First-principles data

## Pd2Au2In3Sn in Amm2, No. 38, ε_[001] = -1.2%, uniaxial
MACE-MPA-0 (machine-learned potential) results
E(ε) − E(0): 0.588 meV/atom
uniaxial stress σ (positive in tension): -0.775 GPa

## β-H2CdO2, under biaxial strain of +0.5% in the (0001) plane
PBE+D3(BJ) results
E(ε) − E(0): 0.187 meV/atom
half-trace of the in-plane stress tensor (compression negative): 0.716 GPa

## ordered Mg0.2Cd0.8Te in Imm2, No. 44, under biaxial strain of +2.4% in the (010) plane
GGA-PBE results
remark: doubtful
E(ε) − E(0): 7.093 meV/atom

## vacancy-ordered double perovskite cesium chloroplatinate in Fm-3m, No. 225, ε_[111] = +1%, uniaxial
PET-MAD-S 1.6 (machine-learned potential) results
E(ε) − E(0): 0.177 meV/atom
uniaxial stress σ (positive in tension): 0.189 GPa

## rock-salt strontium selenide in Fm-3m, No. 225, ε_[001] = +2.4%, uniaxial
SevenNet-0 (machine-learned potential) results
E(ε) − E(0): 3.866 meV/atom
uniaxial stress σ (positive in tension): 1.591 GPa

## Ta2WMoAl12 in Pmmm, No. 47, shear strain of +3% between the [001] and [010] directions
GGA-PBEsol results
E(ε) − E(0): 4.559 meV/atom
shear component of the stress tensor: 3.201 GPa

## MnFeTi4O8 in F-43m, No. 216, under biaxial strain of +2% in the (001) plane
SevenNet-0 (machine-learned potential) results
E(ε) − E(0): 2.899 meV/atom
half-trace of the in-plane stress tensor (compression negative): 2.166 GPa

## hawleyite (cadmium sulphide), ε_[001] = +1.5%, uniaxial
PW91 results
E(ε) − E(0): 0.500 meV/atom
uniaxial stress σ (positive in tension): 0.467 GPa

## K2NiF4-type distrontium ruthenate, (001)-plane biaxial strain: -2.4%, cell clamped out of plane
GGA-PBE results
remark: doubtful
E(ε) − E(0): 19.98 meV/atom

## ordered ZnS0.5Se0.5 in P-4m2, No. 115, (110)-plane biaxial strain: +1.5%, cell clamped out of plane
Stillinger-Weber (force field) results
E(ε) − E(0): 5.627 meV/atom
half-trace of the in-plane stress tensor (compression negative): 2.723 GPa

## TiPtSi in Pnma, -0.8% biaxial strain in the (001) plane
PET-OMAD-S (machine-learned potential) results
E(ε) − E(0): 1.886 meV/atom
half-trace of the in-plane stress tensor (compression negative): -2.632 GPa

## Cu2InGaO4 in C2/m, No. 12, uniaxial strain ∥ [001]: +2%, transverse dimensions constant
GGA-PBEsol results
E(ε) − E(0): 2.865 meV/atom
uniaxial stress σ (positive in tension): 4.052 GPa

## Bi2FeAlO6 in R3, No. 146, ε_[0001] = +1.5%, uniaxial
MACE-MPA-0 (machine-learned potential) results
remark: not the ground state
E(ε) − E(0): 1.341 meV/atom
uniaxial stress σ (positive in tension): 2.288 GPa

## SiC (silicon carbide) in P6_3mc, No. 186, under biaxial strain of +0.8% in the (0001) plane
GGA-PBE results
E(ε) − E(0): 2.340 meV/atom
half-trace of the in-plane stress tensor (compression negative): 4.482 GPa

## wurtzite zinc oxide, (0001)-plane biaxial strain: +1.5%, cell clamped out of plane
rigid-ion Morse (force field) results
E(ε) − E(0): 5.510 meV/atom
half-trace of the in-plane stress tensor (compression negative): 4.880 GPa

## Y3TaO7 in Cmcm, No. 63, (001)-plane biaxial strain: +2%, cell clamped out of plane
PET-OMat-S (machine-learned potential) results
E(ε) − E(0): 11.15 meV/atom
half-trace of the in-plane stress tensor (compression negative): 6.336 GPa

## GeCSi6 in R3, No. 146, under biaxial strain of -2% in the (0001) plane
PET-OMat-S (machine-learned potential) results
E(ε) − E(0): 7.097 meV/atom
half-trace of the in-plane stress tensor (compression negative): -3.394 GPa

## InTe (indium monotelluride) in P6_3/mmc, No. 194, ε_[11-20] = -0.75%, uniaxial
r2SCAN+rVV10 results
E(ε) − E(0): 0.314 meV/atom
uniaxial stress σ (positive in tension): -0.377 GPa

## beta-lithium nitride, under biaxial strain of +2.25% in the (10-10) plane
MACE-MPA-0 (machine-learned potential) results
E(ε) − E(0): 3.727 meV/atom
half-trace of the in-plane stress tensor (compression negative): 2.814 GPa

## MgCu2Se2 in P-4m2, +0.5% uniaxial strain along [100]
rSCAN results
E(ε) − E(0): 0.104 meV/atom
uniaxial stress σ (positive in tension): 0.358 GPa

## Al3AsSb2 in P3m1, No. 156, (11-20)-plane biaxial strain: +3%, cell clamped out of plane
LDA (VWN) results
remark: doubtful: it includes the strain energy of another functional's geometry
E(ε) − E(0): 50.94 meV/atom

## rutile tin dioxide in P4_2/mnm, No. 136, ε_[001] = -1%, uniaxial
rigid-ion Morse (force field) results
E(ε) − E(0): 1.342 meV/atom
uniaxial stress σ (positive in tension): -3.589 GPa

## ordered Si0.5Ge0.5 in Imm2, No. 44, ε_[100] = +1.6%, uniaxial
GGA-PBEsol results
E(ε) − E(0): 2.312 meV/atom
uniaxial stress σ (positive in tension): 2.228 GPa

## ordered Ge1.5Si1.5N4 in Pm, No. 6, uniaxial strain ∥ [001]: +1%, transverse dimensions constant
MACE-MPA-0 (machine-learned potential) results
E(ε) − E(0): 1.192 meV/atom
uniaxial stress σ (positive in tension): 3.267 GPa

## Ga2AlN3 in P3m1, -1.2% biaxial strain in the (10-10) plane
PET-OMAD-S (machine-learned potential) results
E(ε) − E(0): 3.775 meV/atom
half-trace of the in-plane stress tensor (compression negative): -4.588 GPa

## Ti3Ta2Ru4Cu in P4mm, No. 99, (001)-plane biaxial strain: +1.6%, cell clamped out of plane
MACE-MPA-0 (machine-learned potential) results
E(ε) − E(0): 10.36 meV/atom
half-trace of the in-plane stress tensor (compression negative): 6.587 GPa

## InN (indium nitride) in F-43m, No. 216, under biaxial strain of -0.8% in the (001) plane
PET-MAD-S 1.6 (machine-learned potential) results
E(ε) − E(0): 0.747 meV/atom
half-trace of the in-plane stress tensor (compression negative): -1.020 GPa

## NaCl-type tin monoselenide, under biaxial strain of -1% in the (001) plane
PET-OMat-S (machine-learned potential) results
E(ε) − E(0): 2.249 meV/atom
half-trace of the in-plane stress tensor (compression negative): -1.336 GPa

## Ag in R-3m, -3% uniaxial strain along [1-100]
EAM (force field) results
E(ε) − E(0): 4.997 meV/atom
uniaxial stress σ (positive in tension): -3.040 GPa

## TiWCo4 in F-43m, No. 216, under biaxial strain of +2.25% in the (111) plane
r2SCAN meta-GGA results
remark: doubtful
E(ε) − E(0): 15.94 meV/atom
half-trace of the in-plane stress tensor (compression negative): 8.520 GPa

## Hf2Ag in I4/mmm, No. 139, under biaxial strain of +3% in the (001) plane
CHGNet 0.3.0 (machine-learned potential) results
remark: doubtful: it relaxed to a cell whose proportions differ from the given one's by over 8%
E(ε) − E(0): 5.699 meV/atom
half-trace of the in-plane stress tensor (compression negative): 0.988 GPa

## EuFe2PAs in I4mm, No. 107, ε_[100] = -2.4%, uniaxial
SevenNet-0 (machine-learned potential) results
E(ε) − E(0): 2.876 meV/atom
uniaxial stress σ (positive in tension): -2.288 GPa